Computed values

- methylated amorphous SiO2 with 2.8 Si-CH3/nm² and 1.4 OH/nm² (model of SiOCH), reaction O-H* + Ru(EtCp)2 → O-Ru(EtCp)* + EtCpH (Ru(EtCp)2 = bis(ethylcyclopentadienyl)ruthenium) at a full inhibitor layer of (dimethylamino)dimethyl(octyl)silane (bound by SiMe2(nOct)(NMe2) + H* → SiC10H23* + C2H7N; 0.7 per nm²), 1.45 nm² of surface per supercell: r2SCAN+rVV10 (remark: not checked against measurements; one patch of a glass that a learned potential made; the slab may have a lower form) transition-state energy referenced to the reactants at infinite separation 1.70 eV, activation energy from the adsorbed state 2.39 eV, transition-state energy difference between the inhibited and uninhibited surfaces (inhibited − uninhibited, each at its best site) 0.52 eV, reaction energy with the products still adsorbed, referenced to the separated reactants 0.90 eV, energy of the separated products relative to the separated reactants 2.59 eV
- amorphous Si3N4 with 4.3 NH2 and 4.3 NH per nm², reaction [C2H3O2]* + HfI4 → I* + [C2H3O2]HfI3 at a full inhibitor layer of acetic acid (bound by AcOH + NH2* → C2H3O2* + NH3; 4.3 per nm²), 1.16 nm² cell: HSE06-D3(BJ)//r2SCAN+rVV10 (remark: not checked against measurements; its edge-sharing tetrahedra may be unusually reactive; one patch of a glass that a learned potential made; the slab has a lower form) transition-state energy referenced to the reactants at infinite separation 1.24 eV, activation energy from the adsorbed state 2.85 eV, reaction energy with the products still adsorbed, referenced to the separated reactants -0.05 eV, energy of the separated products relative to the separated reactants 0.24 eV
- Ru(0001) (clean surface), reaction Hf(OtBu)4 → Hf(OtBu)3* + OtBu* (Hf(OtBu)4 = tetrakis(tert-butoxo)hafnium) at a full inhibitor layer of butylphosphonic acid (bound by BuPO3H2 → PC4H10O3* + ½ H2; 5.7 per nm²), less one molecule per cell,, 1.57 nm² of surface per supercell: rev-vdW-DF2//r2SCAN+rVV10 (remark: not checked against measurements; a surface atom is drawn up, over an unknown barrier; from a constrained structure, not a true saddle; the reference layer relaxed to a lower form) transition-state energy referenced to the reactants at infinite separation 7.53 eV, activation energy from the adsorbed state 8.29 eV, transition-state energy difference between the inhibited and uninhibited surfaces (inhibited − uninhibited, each at its best site) 9.19 eV